Simulation summary

When Si substituting for Sc at the Σ3 (112)[1-10] symmetric tilt grain boundary in L12 Al3Sc (1.22 solute atoms per nm²) is calculated with r2SCAN, the shortest Si-Al contact is 2.80 Å, the shortest Si-Sc contact is 2.82 Å, the Si solute Bader net charge is -1.44 e and the additional expansion perpendicular to the boundary plane vs. the clean boundary is 0.01 Å.